AlF₃ (aluminum fluoride) in No. 221, point defect Zn_Al, dopant: Zn, 25%
functional: GGA-PBE
M_tot per cell: 1 μB
maximum site-projected spin moment: 0.144 μB

orthorhombic perovskite ScAlO₃, point defect Hf_Sc, dopant: Hf, 25%
functional: r2SCAN meta-GGA
remark: doubtful
M_tot per cell: 0.999 μB

MoSeTe in No. 187, point defect Sb_Te, 1/8 substitution
functional: DFT-LDA
remark: doubtful: the moment doesn't fit the electron count, so bands are partly filled on this k-mesh
M_tot per cell: 0.747 μB
maximum site-projected spin moment: 0.124 μB

fluorite CaF₂, point defect Fᵢ×, supercell of 24 atoms
functional: DFT-LDA
M_tot per cell: 1 μB
maximum site-projected spin moment: 0.349 μB

Mo₂S₃Se in No. 164, point defect V_Mo× (next to 6 S), supercell of 36 atoms
functional: GGA-PBE
remark: doubtful: the moment doesn't fit the electron count, so bands are partly filled on this k-mesh
M_tot per cell: 0.963 μB
maximum site-projected spin moment: 0.161 μB

WMoO₆ (tungsten molybdenum oxide) in No. 103, point defect N_O (next to 1 W), 1/24 substitution
functional: r2SCAN meta-GGA
remark: doubtful
M_tot per cell: 1 μB
maximum site-projected spin moment: 0.545 μB

BiSbTe₃, point defect I_Te (next to 1 Bi and 2 Sb) in a sheet, 1/12 substitution
functional: GGA-PBE
remark: doubtful
M_tot per cell: 0.304 μB
maximum site-projected spin moment: 0.022 μB

naquite (FeSi), point defect Si_Fe×, supercell of 32 atoms
functional: GGA-PBE
M_tot per cell: 2 μB
maximum site-projected spin moment: 0.451 μB

Li₈CeO₆ (lithium cerium oxide) in No. 148, point defect V_O×, supercell of 30 atoms
functional: GGA-PBEsol
remark: doubtful
M_tot per cell: 0.278 μB
maximum site-projected spin moment: 0.207 μB

willemite-II Si₃N₄ in No. 220, point defect V_Si×, supercell of 28 atoms
functional: DFT-LDA
M_tot per cell: 4 μB
maximum site-projected spin moment: 0.232 μB

KAgGeF₆ in No. 216, point defect Sb_Ge, 1/4 substitution
functional: PBE+D3(BJ)
M_tot per cell: 1 μB
maximum site-projected spin moment: 0.423 μB

beta-RuP₄, point defect V_P× (site 2 of 6), supercell of 30 atoms
functional: GGA-PBEsol
remark: doubtful: the moment doesn't fit the electron count, so bands are partly filled on this k-mesh
M_tot per cell: 0.671 μB
maximum site-projected spin moment: 0.074 μB

InAl₅N₆ (indium aluminum nitride) in No. 146, point defect V_Al× (site 2 of 3), supercell of 24 atoms
functional: GGA-PBEsol
M_tot per cell: 3 μB
maximum site-projected spin moment: 0.277 μB

cubic InN, point defect V_In×, supercell of 32 atoms
functional: PBE+D3(BJ)
M_tot per cell: 3.067 μB
maximum site-projected spin moment: 0.644 μB

rhombohedral Sb₂Te₃, point defect V_Sb×, supercell of 35 atoms
functional: rev-vdW-DF2
remark: doubtful
M_tot per cell: 0.002 μB
maximum site-projected spin moment: 0.000 μB

In₂GaAlP₄ (indium gallium aluminum phosphide) in No. 156, point defect V_P× (next to 3 Al and 1 In), supercell of 32 atoms
functional: GGA-PBE
remark: doubtful: the moment doesn't fit the electron count, so bands are partly filled on this k-mesh
M_tot per cell: 0.772 μB
maximum site-projected spin moment: 0.046 μB

BPS₄ in No. 23, point defect Ge_P, +2.4% equibiaxial strain parallel to (001), Ge doping level 16.7%
functional: DFT-LDA
remark: doubtful
M_tot per cell: 0.000 μB
maximum site-projected spin moment: 0.000 μB

VMoO5 in P4/n, N substituting for O (1-fold site), 10% N
functional: HSE06 hybrid DFT
M_tot per cell: 1 μB
maximum site-projected spin moment: 0.984 μB

α-cristobalite SiO₂ in No. 92, point defect V_Si×, supercell of 24 atoms
functional: WC
M_tot per cell: 4 μB
maximum site-projected spin moment: 0.559 μB

Cu2ZnSnS4 in I-4, neutral Zn vacancy, 32-atom cell
functional: DFT-LDA
remark: doubtful: the moment doesn't fit the electron count, so bands are partly filled on this k-mesh
M_tot per cell: 0.545 μB
maximum site-projected spin moment: 0.041 μB

cristobalite-like BPO₄, point defect V_B×, supercell of 48 atoms
functional: r2SCAN meta-GGA
M_tot per cell: 3 μB
maximum site-projected spin moment: 0.462 μB

CdZn2Te3 in P3m1, In substituting for Zn (site 1 of 2), 1 in 8
functional: GGA-PBE
remark: doubtful: the moment doesn't fit the electron count, so bands are partly filled on this k-mesh
M_tot per cell: 0.556 μB
maximum site-projected spin moment: 0.104 μB

In₅AlN₆ (indium aluminum nitride) in No. 146, point defect C_N (site 3 of 4), 1/12 substitution
functional: PBE+D2
remark: doubtful: the moment doesn't fit the electron count, so bands are partly filled on this k-mesh
M_tot per cell: 0.750 μB
maximum site-projected spin moment: 0.237 μB

Al3InN4 in P-43m, neutral N interstitial, 32-atom cell
functional: revPBE+D3(BJ)
M_tot per cell: 1 μB
maximum site-projected spin moment: 0.443 μB